At the DFT-r2SCAN level, monoclinic YAg2SnSe4 in P2/m, monoclinic shows a states at the Fermi level of 0.16 per eV per atom.
According to DFT-r2SCAN, SrPtAgAl5 in Imm2 has a states at the Fermi level of 0.26 per eV per atom.
According to DFT-r2SCAN, Mg2NiGe2 in C2/m has a states at the Fermi level of 0.31 per eV per atom.
At the DFT-r2SCAN level, tetragonal V2Ir9Cu in P4/mmm, tetragonal shows a states at the Fermi level of 0.67 per eV per atom.